Computed values

formula; space group; case; method; result
BaVAs2O8; C2/m; -; PBEsol; magnetic moment per atom 0.08 μ_B/atom
Nb4ZnC2As; P-6m2; +0.75% biaxial strain in the (0001) plane; PBEsol; "density of states N(E) averaged over approximately EF ± 0.2 eV 0.349 states/eV per atom; strain energy 1.260 meV atom⁻¹; average in-plane normal stress (+ tensile, − compressive) 2.343 GPa"